Simulation summary

## Ba2AgZn2 (C2/m, #12)
r²SCAN results
spectral reflectance R(λ) at 450 nm: 56 %
spectral reflectance R(λ) at 550 nm: 63 %
spectral reflectance R(λ) at 633 nm: 68 %
spectral reflectance R(λ) at 650 nm: 69 %